DFT results

formula; space group; system; theory; remark; result
Mo(NH2)F6(ad) → Mo(NH2)F5(ad) + F(ad) on β-Mo2N(001) (Mo/N-terminated); -; -; r2SCAN+rVV10//rev-vdW-DF2; "this method puts whole depositions too far uphill; may include the slab's own magnetism"; surface reaction energy ΔE, each adsorbate in its own cell -1.08 eV
atomic Cl adsorbed on Si-terminated MnP-type RhSi(011) (axes b < a < c) precovered with 3.8 (Cp) per nm²; -; 1.58 nm² cell; RPBE//rev-vdW-DF2; "the same calculation in rev-vdW-DF2 missed its lab check on clean surfaces; the layer rearranges into a higher form than its reference, and a lower one may exist; the search may have missed a lower arrangement of the layer"; adsorption energy E_ads (negative = bound) -1.75 eV
HfSi; Pnma; C on Si's site; GGA-PBEsol; not checked against measurements; "formation energy relative to the most stable C site in the extreme Hf-rich limit, where a native defect has zero formation energy 0.00 eV; formation energy relative to the most stable C site in the extreme Si-rich limit, where a native defect has zero formation energy 1.71 eV; defect formation energy relative to the lowest-energy C site, with chemical potentials halfway between their extremes 0.00 eV"
amorphous Ga-Zn oxide (Ga:Zn = 2:1); -; O atom (bonded to 1 Ga and 2 Zn at 1.80 to 1.93 Å) (the highest in coupling of 3 such), defect-free, quenched sample 2; LAK on r2SCAN geometries; "such values missed their lab check; a learned potential made the glass"; ¹⁷O QCC (C_Q) 5.44 MHz
BaNiSn3; I4mm; r2SCAN structure; r2SCAN+SOC + Boltzmann transport with a constant relaxation time; the same calculation in r2SCAN missed its lab check on Hall coefficients for a constant mean free path; "normal Hall coefficient at 295 K (low field along a, negative for n-type conduction) 3.81 ×10⁻¹⁰ m³/C; normal Hall coefficient at 295 K in a weak magnetic field parallel to c (negative for n-type conduction) 4.92 ×10⁻¹⁰ m³/C; direction-averaged ordinary low-field Hall coefficient RH at 295 K (negative for electrons) 4.18 ×10⁻¹⁰ m³/C"
free-standing ZrO2 slab (parent phase: polar orthorhombic Pca21, orientation: (001), cation layers: 6); -; polar axis c, 1×2 cell, with 3 × (OH⁻ added on the positive face and H⁺ added on the negative face) per 53 Å² cell; r2SCAN+rVV10; not checked against measurements; "average bond length of 2-fold coordinated O at the negative polar surface 2.00 angstrom; average Bader charge of 2-fold cation-coordinated oxygen at the negatively polarized surface -1.27 e; average bond length of 3-fold coordinated O at the negative polar surface 2.16 angstrom; average Bader charge of 3-fold cation-coordinated oxygen at the negatively polarized surface -1.33 e; average bond length of 4-fold coordinated O at the negative polar surface 2.19 angstrom; average Bader charge of 4-fold cation-coordinated oxygen at the negatively polarized surface -1.35 e"
α-cristobalite SiO2(101) with 4.9 single silanols per nm²; -; "band of the Si-O stretch of O bonded to Ru and Si (mixed with the motion of the slab's own bonds; one mode per cell) at the reacting site after the step O-H* + RuCp2 → O-Ru(C5H5)* + CpH, 1.6 nm² cell"; rev-vdW-DF2; "such values missed their lab check in r2SCAN+rVV10; the product may have lower forms"; ν̃_harm 981 cm^-1
O vacancy in a stack of monoclinic HfO2(010) sandwiched between W(110) electrodes, with an excess of 5.6 O per nm²; -; 6.5 Å from the electrode's outer plane at interface 1, in the monoclinic HfO2, at a site bonded to 3 Hf, 9.4×10¹³ per cm²; LAK; "one site in one model; not checked against measurements"; "defect formation energy at the electrode Fermi level, referenced to O2 molecules 6.68 eV; oxygen scavenging energy of this site, with the O ending as an interstitial in the electrode interior (negative = favorable) 7.33 eV; energy to move O from this site to the nearer interface (negative if favorable) 2.77 eV"
the aqueous cleavage of the In-N bond of In(OH)2(H2O)-NHIn(OH)2(H2O) (a cluster model of InN) by H3PO4; -; 3 further explicit waters, etchant at 1 mol/L, a path on which the metal first binds the new group; LC-ωPBE-D3(BJ)/SMD//B3LYP-D4; "this method missed its lab check; includes the metal's uptake of water; the metal may hold too few waters; forms with a further bridge, which can be much lower, were left out"; "Gibbs free energy of the reactant complex relative to the separated reactants at 25 °C -76.4 kJ mol⁻¹; activation free energy from the separated reactants to the first transition state (In–O bond formation) at 25 °C -43.0 kJ mol⁻¹; Gibbs free energy at 25 °C of intermediate Int1 (after the metal binds a new ligand other than water, before bond cleavage) referenced to the infinitely separated reactants -92.7 kJ mol⁻¹; G_rel(TS2) at 25 °C (In–O bond making, isolated reactants = 0) -63.2 kJ mol⁻¹; Gibbs energy of the 2nd intermediate with respect to the infinitely separated reactants at 25 °C (bond retained, new group other than water coordinated to the metal) -83.6 kJ mol⁻¹; free energy of the third transition state (In-N bond breaking with hydrogen transfer) with respect to the isolated reactants at 25 °C -10.6 kJ mol⁻¹"
amorphous In-Ga-Zn-O (In:Ga:Zn = 4:1:1); -; "Ga atom (neighbours O at 1.87, 1.92, 1.93, 1.93 and 2.00 Å; nearest metal In at 2.96 Å), defect-free, quenched sample 3"; r2SCAN ΔSCF; "not checked against measurements; a learned potential made the glass"; EB(Ga 2p) − ⟨EB(Ga 2p, defect-free film)⟩ -0.07 eV
(20-21) twin boundary in WC-type WC; -; -; LAK + Landauer transport; the same calculation in r2SCAN missed its lab check on pure metals' clean boundaries; "Sharvin-corrected specific resistance 11.9 fΩ m²; electron reflection coefficient R (mean) 71.2 %; ballistic Landauer conductance per unit area 0.05970 ×10¹⁵ S/m²"
silicon nitride wet-etch step in which water, aided by H3PO4, cleaves the Si-N bond of the model cluster Si(NH2)2F-NH2 in aqueous solution; -; 3 further explicit waters, etchant at 1 mol/L, an alternative to the lowest path found, associative path; ωB97M-V/SMD//B3LYP-D4; "this method missed its lab check; ωB97M-V's Si-N barriers are far below those from measured etch rates"; activation free energy at 25 °C (largest rise from the reactants or any earlier minimum) 104.0 kJ mol⁻¹
pristine rhodium (111) substrate; -; "surface Rh atom (bonded to 9 Rh, and to O of the adsorbate; 0.1 Å above the adsorbate-free surface's top heavy atom; one of 4 alike) beside reacted RuO4 (split into O3Ru (on Rh) and O (on Rh)), coverage 1.01 per nm²"; PBEsol ΔSCF on r2SCAN+rVV10 geometries; "its lab check passed, but had no case like this; other products may be lower"; "Rh 3d5/2 XPS peak position on a Fermi-referenced binding-energy scale calibrated with one measured line 307.16 eV; Rh 3d5/2 relative binding energy (substrate line set to zero) -0.05 eV"
the gas-phase dissociation ZnMe(NCO) → Zn(NCO) + CH3; -; -; r2SCAN-D4//ωB97X-D3(BJ); not checked against measurements; bond dissociation energy at 0 K 3.12 eV
a-Al2O3 with F coverage of 7.2 nm⁻²; -; "C atom (bonded to O and 2 C; one of 2 alike) of intact adsorbed acetylacetone (enol), coverage 0.90 per nm²"; r2SCAN ΔSCF on r2SCAN+rVV10 geometries; "not checked against measurements; one small patch, and a learned potential made the glass; the surface is metastable, as it has a lower form"; initial-state part of the C 1s shift (relative to C bonded to O and 2 C in gaseous Hacac, 1.25, 1.43 and 1.50 Å from its heavy neighbours) 2.06 eV
amorphous InGaZnO4 of low density (5.53 g/cm³); -; "O atom (bonded to 2 In and 2 Zn; 3.11 Å from the defect) at interstitial H (charge -1; as a hydroxyl; nearest metals In at 2.5 Å, In at 2.7 Å, Zn at 2.7 Å, In at 2.7 Å and In at 2.9 Å)"; r²SCAN; "not checked against measurements; a learned potential made the glass; metals trap two of the electrons, and in HSE06 such forms are almost never as stable as charge +1; includes a lasting rearrangement of the glass; without the cell's charged background, about 0.2 eV higher per unit of positive charge; with the core hole its sign may differ"; "O 1s XPS binding energy shift (initial-state approximation) referenced to the mean of all O sites in the defect-free film -0.64 eV; initial-state oxygen 1s core-electron binding energy minus that of the same atom without the defect -0.46 eV"
wurtzite GaN with Zn on 33.3% of the cation sites and Nb on 16.7% of the cation sites; -; stress-free, one quasi-random Ga24Zn16Nb8N48 cell; r2SCAN+rVV10; not checked against measurements; "lattice parameter a 3.259 angstrom; lattice constant c 5.204 angstrom"
C2H4 adsorbed on a freestanding MoS2 monolayer with one S vacancy per 16 top-layer S sites; -; coverage 0.72 per nm², intact; rev-vdW-DF2//r2SCAN+rVV10; not checked against measurements; adsorption energy (negative if bound) -0.23 eV
wurtzite GaN; P63mc; interstitial K; r²SCAN; -; potassium Bader net charge at a total defect charge of +1 0.64 e
amorphous In-Ga-Zn-O (In:Ga:Zn = 1:3:2); -; O atom (bonded to 1 In, 1 Ga and 1 Zn at 1.81 to 2.11 Å) (the higher in coupling of 2 such), defect-free, quenched sample 7; r2SCAN with semicore states; "such values missed their lab check; a learned potential made the glass"; ¹⁷O QCC (C_Q) 5.99 MHz
bare Mo(110); -; "bis(ethylbenzene)molybdenum adsorbed on a full inhibitor layer of butanethiol (bound by BuSH → C4H9S* + ½ H2; 5.9 per nm²), 1.54 nm² cell, gas at 10 Pa"; transition-state theory on rev-vdW-DF2//r2SCAN+rVV10; "not checked against measurements; a structure isn't fully relaxed; with estimated vibrations"; log10(equilibrium coverage) of the molecularly adsorbed species at 250 °C, as a fraction of sites and with reactions neglected -11.6
amorphous In-Ga-Zn-O (In:Ga:Zn = 5:1:3); -; "O atom (bonded to 1 In, 1 Ga and 1 Zn; 3.71 Å from the defect) at interstitial H (charge -1; as a hydroxyl; nearest metals Ga at 2.4 Å, Ga at 2.5 Å, In at 2.6 Å, Zn at 3.0 Å and In at 3.1 Å)"; r²SCAN; "such values missed their lab check; a learned potential made the glass; it may ionize in a larger cell; metals trap two of the electrons, and in HSE06 such forms are almost never as stable as charge +1; includes a lasting rearrangement of the glass"; "¹⁷O QCC (C_Q) 4.25 MHz; quadrupolar asymmetry parameter ηQ 0.39"
diamond cubic Si; Fd-3m; Ga on Si's site next to interstitial Mn, in its lowest form at each charge; r²SCAN; -; "relaxation volume in charge state +1 with the Fermi level at the valence band maximum 10.7 Å^3; relaxation volume in charge state +1 with the Fermi level at the conduction band minimum 7.9 Å^3; ∂E^f/∂ε_biax, (001) plane, tensile ε > 0, q = +1, EF = VBM -82 meV/%; strain sensitivity of the defect formation energy under [110] uniaxial tensile stress, signed minimum over orientations (q = +1, Fermi level at VBM) -43 meV/%; upper limit over orientations of the formation energy vs. tensile strain slope, uniaxial stress along [110], charge +1, Fermi energy at the valence band edge -34 meV/%"
gaseous SnHF⁺; -; doublet, cation of: fluorohydridotin; ωB97X-D3(BJ); -; "d(Sn–H) 1.778 angstrom; d(Sn–F) 1.871 angstrom; fluorine–tin–hydrogen angle 111 degrees"
an isolated pair of neutral O and Rh atoms; -; lowest electronic state found, relative to the separate atoms; scalar-relativistic MP2; not checked against measurements; "E_int at R = 1.3 Å 1.687 eV; E_int at R = 1.4 Å -2.122 eV; E_int at R = 1.5 Å -4.191 eV"
gaseous SnCp(OH); -; name: (cyclopentadienyl)(hydroxo)tin; ωB97M-V//ωB97X-D3(BJ); -; "weight of Sn-centered 5p orbitals in the rearranged anion's excess-electron orbital 90 %; weight of C-centered 2p orbitals in the rearranged anion's excess-electron orbital 5 %; square root of the mean-square radius of the rearranged anion's excess-electron orbital 2.2 angstrom"
the gas-phase reaction [Sn(OEt)4]2 → 2 Sn(OEt)4; -; -; ωB97M(2)//PBE0-D3(BJ); not checked against measurements; heat of dissociation at 298 K 152.1 kJ mol⁻¹
interstitially dissolved N at the (111) twin boundary in NiSi of MnP type; -; one solute atom per 1.14 nm²; r²SCAN; "not checked against measurements; the cut leaves faces that lie above the crystal's plain ones"; "Rice-Wang embrittlement energy per solute atom, signed negative for embrittlers and positive for cohesion enhancers, solute not redistributed after cleavage 0.02 eV; change in the Griffith work of interfacial separation due to the solute (solute left at the site where cleavage finds it) 0.00 J m⁻²; free-surface segregation energy of an interstitial solute in bulk NiSi, solute at its post-cleavage position without relocation (negative if favourable) -1.08 eV"
La,Ti-codoped polar orthorhombic (Pca2_1) Hf0.5Zr0.5O2 with La on 6.25% and Ti on 3.12% of the cation sites and compensating vacancies on 1.56% of the O sites; -; stress-free, one quasi-random Zr15Hf14La2TiO63 cell, single domain, axis 1 the long one and 3 along the polarization as counted from fluorite; GGA-PBEsol; not checked against measurements; "d33 piezoelectric coefficient -2.5 pm/V; d31 piezoelectric coefficient -3.0 pm/V; d32 piezoelectric coefficient -2.8 pm/V; d15 piezoelectric coefficient -4.2 pm/V; d24 piezoelectric coefficient 9.3 pm/V; piezoelectric strain coefficient d33,f of a laterally clamped film, along c -4.34 pm/V"
the gas-phase dissociative electron attachment e⁻ + InBr3(thf) → InBr2(thf)⁻ + Br; -; thf: tetrahydrofuran; r2SCAN-D4//ωB97X-D3(BJ); not checked against measurements; thermochemical threshold at 0 K 0.66 eV
ScAl7N8; Cm; W interstitial (W_{i}), an ordered alloy; r2SCAN with HSE06 band edges; "a lower state may be missing; spin-orbit coupling matters here, and is left out; less sure for a partly filled d or f shell; an unsure finite-size correction; the host's gap may be too narrow"; "E(3+/2+) - E_VBM 2.20 eV; E_CBM - E(3+/2+) 3.14 eV"
cubic rocksalt (B1) AlN with zinc and vanadium substituting 8.33% and 4.17% of the cations, respectively; -; stress-free, one quasi-random Al42Zn4V2N48 cell; r²SCAN; the same calculation in HSE06 missed its lab check; calculated energy gap (counting any defect levels) 0.44 eV